DFT results

Task: estimate the r²SCAN result for TlRuLa<sub>3</sub> (#176).
Answer: resistivity times mean free path along worst axis 58.0 ×10⁻¹⁶ Ω m²

Task: estimate the r²SCAN result for Hf2AuC (R-3m).
Answer: resistivity times mean free path along worst axis 32.0 ×10⁻¹⁶ Ω m²

Q: What does r²SCAN give for PtRh<sub>4</sub>V<sub>5</sub> (#123)?
A: The resistivity times mean free path along worst axis is 10.7 ×10⁻¹⁶ Ω m².

Q: What does r²SCAN give for Ba5MgAu2 (I4/mcm)?
A: The resistivity times mean free path along worst axis is 53.2 ×10⁻¹⁶ Ω m² and the spin polarisation of current is 36 %.